First-principles data

At the r²SCAN level, the (100) surface of PuOF (space group P4/nmm) (9.8 Å film) (remark: doubtful: it includes the strain energy of another functional's geometry) shows a surface energy γ of 0.75 J m-2.

At the r²SCAN+SOC level, titanium incorporated on the hafnium sublattice (6-fold site) in Hf3Co4Ge4 (space group C2/m) (1 in 9) shows a density of states N(E) averaged over approximately E_F ± 0.4 eV of 0.646 states/eV per atom.

At the HSE level, double perovskite La2FeCoO6 (space group R-3) shows a calculated maximum gap around the Fermi energy of 3.042 eV, a calculated E_gap (HOMO-LUMO) of 3.042 eV and a largest local magnetic moment (spin contribution) of 4.094 μB.

At the GGA-PBEsol level, the Zr2AuC(001) surface (space group Cmcm) (9.3 Å film) shows a work function of 3.87 eV.

At the GGA-PBEsol level, the VIr2(001) surface (space group I4_1/amd) (5.8 Å film) shows a calculated band gap of 0.00 eV.

At the r²SCAN+rVV10 level, BaFeRhAs2 (space group I-4m2) shows a heat of formation of -0.70 eV per atom.

According to r²SCAN, zinc incorporated on the aluminum sublattice in Y2CoAl (space group P4/mmm) (1 in 8) has a unit cell dimension a of 3.487 Å, a unit-cell edge length c of 7.146 Å, a mean dopant-site bond length (CN = 14) of 3.294 Å and a change in average atomic volume of -0.332 %.

According to r²SCAN+SOC, titanium incorporated on the yttrium sublattice (17-fold site) in YSi3 (space group I4/mmm) (1 in 8) has a substitution energy E_sub of 1.86 eV.

According to HSE, germanium incorporated on the aluminum sublattice (site 2 of 3) in InAl3P3As (space group P1) (1 in 12) (remark: doubtful: it includes the strain energy of another functional's geometry) has a substitution energy E_sub of 2.42 eV.

According to GGA-PBEsol, the CaMgS2(001) surface (space group Cmcm) (13.7 Å film) has a calculated minimum direct energy gap of 3.092 eV.

At the r²SCAN+rVV10 level, phosphorus incorporated on the selenium sublattice (site 4 of 4) in 4M-YSeF (1 in 16) shows a substitution energy E_sub of 3.12 eV.

At the rev-vdW-DF2 level, HfZrS2Te2 (space group C2/m) shows a volume per atom of 25.7 Å^3/atom.

At the HSE level, the TaTi2C3(10-10) surface (space group P-3m1) (10.7 Å film) (remark: doubtful: it includes the strain energy of another functional's geometry) shows a surface energy γ of 4.03 J m-2.

At the HSE level, the Hf2Au3Cu(110) surface (space group P4mm) (9.8 Å film) (remark: doubtful) shows a density of states N(E) averaged over approximately E_F ± 0.2 eV of 0.200 states/eV per atom.

At the GGA-PBEsol level, SnSO (space group Imma) shows a G_VRH of 37.63 GPa, a modulus of elasticity (Hill average) of 94.09 GPa, a polycrystalline Poisson's ratio ν (Hill average) of 0.250, a polycrystalline longitudinal elastic wave velocity v_l of 4.753 km s⁻¹, a transverse wave speed c_T in a polycrystalline solid of 2.743 km s⁻¹ and a Debye temperature from elastic constants of 343.1 K.

According to HSE06+D3, a sheet of Sn2TeS6 (space group P-31m) (4 layers) has a calculated minimum direct energy gap of 2.179 eV.

At the LDA level, P substituting for S (site 1 of 2) in CrS2 (space group R3m) (1 in 32) shows a calculated maximum gap around the Fermi energy of 0.331 eV and a calculated E_gap (HOMO-LUMO) of 0.000 eV.

At the HSE level, RbAgS3 (space group C2/c) shows a heat of formation of -0.47 eV per atom.

At the r²SCAN level, niobium incorporated on the silicon sublattice in Mg2SiO4 (space group P-3m1) (1 in 6) shows a unit cell dimension a of 5.947 Å, a unit-cell edge length c of 4.868 Å, a mean dopant-site bond length (CN = 4) of 1.939 Å and a change in average atomic volume of 2.190 %.

At the GGA-PBEsol level, the ScAuCuGa(110) surface (space group F-43m) (8.9 Å film) shows a work function of 4.16 eV.

According to HSE, the NbPdSi(10-10) surface (space group P-62m) (9.2 Å film) has a work function of 4.22 eV.

At the HSE level, the Pb5Sn2S7(001) surface (space group P-1) (9.2 Å film) shows a calculated minimum direct energy gap of 1.184 eV.

According to MS-B86bl, the LaPtAuAl2(100) surface (space group P4/nmm) (8.7 Å film) has a work function of 3.77 eV.

At the HSE12s level, zirconium incorporated on the tantalum sublattice (next to 8 Ta) in Ta8Pt (space group Fmmm) (1 in 32) shows a density of states N(E) averaged over approximately E_F ± 0.4 eV of 0.748 states/eV per atom.

At the LDA level, the FeNiSe4(010) surface (space group P2_1/c) (11.6 Å film) shows a net magnetization of 0.00 Bohr magnetons per atom.

According to r²SCAN+D3(BJ), sulfur incorporated on the nitrogen sublattice in filled beta-Mn-type Mo3Pd2N (1 in 4) has a density of states N(E) averaged over approximately E_F ± 0.4 eV of 0.529 states/eV per atom.

At the optB88-vdW level, yttrium incorporated on the barium sublattice in BaC2 (space group C2/c) (1 in 8) (remark: doubtful: it includes the strain energy of another functional's geometry) shows a substitution energy E_sub of -0.44 eV.

At the HSE level, the (11-20) surface of Hf4AlC2Te (space group P-6m2) (5.0 Å film) shows a calculated band gap of 0.00 eV.

At the GGA-PBEsol level, Sc2Cu5NiGe (space group Cm) shows a volume per atom of 13.9 Å^3/atom.

According to r²SCAN, a neutral Y-on-Sc antisite (site 2 of 4) in YSc4AlN6 (space group Cm) (24-atom cell, from the pure elements) has an energy of formation of 1.09 eV.

According to r²SCAN+SOC, a neutral titanium vacancy (next to 6 N) in Ti2W4CN5 (space group P3m1) (48-atom cell, from the pure elements) (remark: doubtful: it includes the strain energy of another functional's geometry) has an energy of formation of 2.95 eV.

At the SOGGA11 level, Y2Fe2In (space group P2/m) shows a density of states N(E) averaged over approximately E_F ± 0.4 eV of 1.020 states/eV per atom.